Simulation summary

## CSi5N8 in I-4
PBEsol results
remark: doubtful
enthalpy of formation: -0.80 eV per atom

## Co2NiIn3 intermetallic in P-3m1
TPSS results
remark: doubtful: it includes the strain energy of another functional's geometry
enthalpy of formation: 0.03 eV per atom

## InAl4GaN6 (indium aluminum gallium nitride) in P3m1
LDA results
enthalpy of formation: -1.26 eV per atom

## Al3PAsSb in Cm
PBE results
enthalpy of formation: -0.40 eV per atom